First-principles data

[EV93] PbCd4S5 (No. 139): D(E) averaged from about 0.2 eV below to about 0.2 eV above EF = 0.052 states/eV per atom
[GGA-PBEsol] Fe5Co3PtNi (No. 99): atomic volume = 11.5 A^3/atom
[HSE] Mn3GaVSe8 (R3m), +1% biaxial strain in the (0001) plane, other dimensions held (remark: doubtful): calculated electronic band gap = 0.00 eV
[rVV10] C6H9N3S2 (P21), -1.5% biaxial strain in the (001) plane (remark: doubtful): directionally averaged hole effective mass (harmonic mean) = 3.599 m_0